DFT results

one extra Ag atom in phosphosilicate glass whose P:Si atomic ratio is 1:8, charge +1, mean over cells by RPA on r²SCAN's orbitals (remark: not checked against measurements; the glass is a bond-switching model; from 1 of 3 cells) → change from r2SCAN in the barrier to migrate 10 Å from its lowest site -0.04 eV